crystal; symmetry; case; method; result
Sc5AsTe4; Immm; -; r2SCAN+SOC; density of states within about 0.2 eV of the Fermi level 0.708 states/eV per atom
Zr4Mg; C2/m; -; SOGGA; density of states within about 0.2 eV of the Fermi level 1.121 states/eV per atom
La2Pd3CuGa4; P-4m2; -2.4% uniaxial strain along [100]; r2SCAN; "density of states within about 0.2 eV of the Fermi level 0.601 states/eV per atom; uniaxial stress, positive in tension -2.009 GPa"
SrPt2PbGe; P4/nmm; -; PBEsol; density of states within about 0.2 eV of the Fermi level 0.517 states/eV per atom